DFT results

r2SCAN meta-GGA run on TiRhAg2 (I4/mmm, no. 139), at 1.5 GPa finished: volume = 15 Å³ per atom
HSE06 hybrid DFT run on ordered CuAlS1.5Te0.5 (C2, no. 5), +2.25% biaxial strain in the (100) plane finished: computed band gap = 2.3 eV
PET-MAD-S 1.6 (machine-learned potential) run on Cs2PtH6 (Fm-3m, no. 225) finished: volume = 20 Å³ per atom
r2SCAN meta-GGA run on PdAuCu (I4mm, no. 107), on the lattice of PdAuAg finished: resistivity from phonons at 300 K (in the basal plane) = 4.972 μΩ cm, resistivity from phonons at 300 K (along c) = 5.237 μΩ cm, electron-phonon coupling constant λ = 0.233, electrons' mean free path at 300 K = 20.67 nm